| compound | space group | system | theory | remark | result |
|---|---|---|---|---|---|
| monoclinic HfO2 | P21/c | Ca on Hf's site next to a vacancy of O, charge 0, on the O site with 3 Hf at 2.04 to 2.14 Å, atom: Ca with 6 O at 2.19 to 2.34 Å, part of the defect | HSE06 ΔSCF on r2SCAN geometries | such values missed their lab check, which had only other elements | Ca 2p core-level shift with respect to Ca_Hf in the -2 charge state 1.04 eV |
| gaseous Ta(NtBu)H | - | name: (tert-butylimido)hydridotantalum | G0W0@ωB97X-D3(BJ)//ωB97X-D3(BJ) | not checked against measurements; a ground state's spin is unsure; spin-contaminated; lacks the spin-orbit correction | E_B of occupied level 1 (numbered from the HOMO, degenerate levels grouped) 6.8 eV; E_B of occupied level 2 (numbered from the HOMO, degenerate levels grouped) 9.6 eV; E_B of occupied level 3 (numbered from the HOMO, degenerate levels grouped) 11.1 eV; E_B of occupied level 4 (numbered from the HOMO, degenerate levels grouped) 12.2 eV; E_B of occupied level 5 (numbered from the HOMO, degenerate levels grouped) 12.5 eV; E_B of occupied level 6 (numbered from the HOMO, degenerate levels grouped) 13.1 eV |
| bare Au(111) substrate | - | ordered monolayer of the sulfonic acid C6H6O3S (R-SO3H → RSO3* + ½ H2, R = phenyl), 3.92 molecules per nm², 2 per cell | r2SCAN+rVV10 on rev-vdW-DF2 geometries | this kind of calculation missed its lab check; such changes were mostly too negative; without the herringbone reconstruction | work function difference (coated minus uncoated) -1.42 eV |
| an N vacancy with added F near the interface of Si3N4 on the polar faces of GaN | - | 3.4 Å into the amorphous Si3N4 from interface 1, the Ga face, (0001), of GaN against Si3N4 | r2SCAN | one site in one model; the same calculation in HSE06 missed its lab check | ε(+2/0) − E_VBM, GaN 1.48 eV |
| indium zinc oxide (amorphous, 2 In per 1 Zn) | - | In atom (bonded to 5 O and 1 H; to 5 O without the defect; 2.31 Å from the defect) at an O vacancy holding two H (charge 0; as two H on metals; the missing O was bonded to 4 In; nearest metals In at 1.9 Å, In at 2.1 Å, In at 2.4 Å, In at 2.6 Å and In at 3.4 Å) | r2SCAN | such values missed their lab check, which had only other elements; a learned potential made the glass; the sign means little, as η is near 1 | quadrupole coupling constant C_Q of ¹¹⁵In 116 MHz; asymmetry parameter η of the electric field gradient tensor 0.93 |
| A-type lanthana | - | Sn-for-La substitution (Sn_La), net spin 0 μB at charge +1 and 1 μB at charge 0, in a metastable form at charge +1 | r2SCAN | one charge is never the lowest (negative U); this method missed its lab check | (1+/0) donor level above the valence band 2.07 eV; (1+/0) donor level below the conduction band 2.15 eV |
| amorphous mixed oxide of indium, gallium and zinc in the atomic proportions 3:1:2 | - | O atom (neighbours Ga at 1.92 Å (which has 5 O), Zn at 2.07 Å (4 O), In at 2.14 Å (5 O), Zn at 2.22 Å (5 O)), defect-free, quenched sample 6, 1 eV broadening, energy scale calibrated to ZnO's measured peak | LAK with a full core hole on r2SCAN geometries | not checked against measurements; a learned potential made the glass | oxygen K-edge photoabsorption cross section at peak 1 of 3 1.33 Mb; X-ray absorption cross-section σ at the 2nd of 3 O K-edge peaks 0.60 Mb; O K-edge XAS peak height (absolute cross section, 3rd of 3 peaks) 0.35 Mb |
| anatase-phase TiO2 with 1 Gd substituted for Ti and 1 H inserted interstitially in a cell of 16 formula units | - | lowest arrangement found, stress-free | r2SCAN+rVV10 | this method missed its lab check; the rutile cell can't hold a distortion that may lower it; these methods wrongly put other TiO2 phases below rutile | total-energy difference (this phase minus rutile) 7.5 meV per formula unit |
| gaseous SbBr2 | - | name: antimony dibromide | binary-encounter-Bethe (BEB) theory on G0W0 levels//ωB97X-D3(BJ) | not checked against measurements | total electron ionization cross section at 70 eV 13.4 Å²; total electron ionization cross section at 100 eV 12.3 Å²; total electron ionization cross section at 200 eV 8.94 Å²; total electron ionization cross section at 500 eV 4.89 Å²; total electron ionization cross section at 1000 eV 2.88 Å² |
| amorphous mixed oxide of indium, gallium and zinc in the atomic proportions 1:4:1 | - | O atom (neighbours Ga at 1.82 Å (which has 4 O), Ga at 1.85 Å (4 O), Zn at 2.02 Å (5 O)), defect-free, quenched sample 6, 1 eV broadening, energy scale calibrated to ZnO's measured peak | r2SCAN with a full core hole | not checked against measurements; a learned potential made the glass | oxygen K-edge photoabsorption cross section at peak 1 of 2 0.92 Mb; X-ray absorption cross-section σ at the 2nd of 2 O K-edge peaks 1.01 Mb |
| Ti(CH3)Cl3(ads) on C54-TiSi2(111) (Si-term., 5.9 I/nm² preadsorbed) | - | 1.36 nm² cell | rev-vdW-DF2 | an adsorbed state may be short-lived; the layer has a lower arrangement that the search missed | q_ads (Bader) -0.05 e; change in surface work function after adsorption 0.20 eV; highest-frequency harmonic mode of the adsorbate 3005 cm-1 |
| HfSiO4 | I41/amd | Al on Si's site next to a vacancy of O, charge 0, spin 1/2, about Cs symmetry, nucleus: Si with 4 O at 1.63 to 1.65 Å, 5.46 Å from the atom with the most spin | PBEsol on HSE06 geometries | the isotropic part lacks core polarization | ²⁹Si Fermi contact term -20.2 MHz; anisotropic ²⁹Si hyperfine constant b (A∥ = a + 2b) -0.65 MHz |
| non-crystalline ZrF4 | - | reaction Zr(OCH3)3* + F* → Zr vacancy + ZrF(OCH3)3(g) at a top Zr atom (originally bonded to 6 F), 1.39 nm² cell | rev-vdW-DF2//r2SCAN+rVV10 | not checked against measurements; a state may be metastable; one site of one small amorphous model | E_des of the etch product 3.20 eV |
| monoclinic ZrO2 | P21/c | Mg on Zr's site next to a vacancy of O, charge -1, spin 1/2, on the O site with 3 Zr at a mean 2.09 Å, about C1 symmetry, nucleus: Zr with 6 O at 2.05 to 2.26 Å, 3.43 Å from the atom with the most spin | HSE06 | - | atomic spin population (Voronoi partitioning) 0.258 electrons; N_s↑ − N_s↓ in the atom's PAW sphere 0.023 electrons; integrated p spin density inside the atomic PAW sphere 0.006 electrons; integrated d spin density inside the atomic PAW sphere 0.112 electrons; f-projected spin magnetization within the atom's PAW sphere 0.001 electrons |
| CCH2CCHCHCC adsorbate on Ir(100) | - | - | rev-vdW-DF2 | - | d_min(C–Ir), adsorbate C to surface Ir 1.92 Å; longest C–C bond in the adsorbed species 1.54 Å |
| exchange reaction MoI4(g) + SiH2Cl2(g) → MoHI3(g) + SiHCl2I(g) | - | - | CCSD(T)//ωB97X-D3(BJ) | not checked against measurements | enthalpy of reaction at 298 K 58.9 kJ mol⁻¹ |